Computed values

TlEuPS4 in Pnma; r²SCAN+rVV10; calculated minimum direct band gap: 0.10 eV; calculated band gap including spin-orbit coupling: 0.00 eV
ordered Ba0.5Sr2.5Au2 in C2/m; r²SCAN; L*: 83; CIELAB a* (+ red, − green): -8; CIELAB b*: 27; C*ab: 28